Calculated properties

Zn₂MgN₂ (C2/c); PBE-1/2; difference between the minimum direct gap and the fundamental gap in PBE-1/2: 0.07 eV